Calculated properties

When an inhibitor layer of dichlorodimethylsilane (bound by SiMe2Cl2 → SiC2H6Cl* + Cl*) on bare Cu(111) surface (grafting density 0.7 molecules/nm², 1.48 nm² simulation cell) is calculated with r2SCAN+rVV10 (remark: this layer may not form), the mean Si-Cu bond length to the surface is 2.48 Å, the mean Cl-Cu bond length to the surface is 2.54 Å, the mean Bader charge of the largest adsorbed fragment of a molecule is -0.04 e and the change in cell dipole moment relative to the uninhibited surface, positive with the positive end outward is 0.22 e Å.